Calculated properties

V-W-Ru compound VWRu6 (space group P-6m2, #187), neutral Ru monovacancy (site 1 of 2), 24-atom supercell, referenced to the pure elements
functional: PET-MAD-S 1.6 (machine-learned potential)
defect formation enthalpy ΔH_f: 2.51 eV

Ga3AlN2PSb (space group Imm2, #44)
functional: HSE06
remark: doubtful: it includes the strain energy of another functional's geometry
formation energy referenced to the Amm2 phases of Ga4N2PSb and Al4N2PSb: 3.577 meV atom⁻¹

CoCu6Al3 (space group P3m1), Li substituting for Cu (site 5 of 6), 16.7% Li
functional: HSEsol
DOS within ~0.4 eV of E_F: 0.244 states/eV per atom
spin polarization ratio near the Fermi energy: -10.63 %
cell spin magnetic moment: 1.533 Bohr magnetons
maximum atom-resolved spin moment: 1.727 Bohr magnetons

magnesium cadmium zinc selenide (Mg2CdZn2Se5) (space group Imm2, #44), (100)-oriented surface, film 8.2 angstroms in thickness
functional: r2SCAN+D3(BJ)
remark: doubtful: it includes the strain energy of another functional's geometry
surface energy γ: 0.56 J/m²